We ran DFT (PBEsol) on diffusion of the interstitial B along the Σ5 (310)[001] symmetric tilt grain boundary in L12 Al3Sc (remark: not checked against measurements) and found that its E_seg relative to the same defect in bulk Al3Sc (negative = bound) is -1.01 eV.